Computed values

compound	symmetry	case	theory	⟨dNN⟩ [angstrom]	average distance from the V site to its 6 nearest neighbors [angstrom]
VReSTe3	No. 156	on the lattice of WReSTe3	PBE+D3(BJ)	2.587	2.517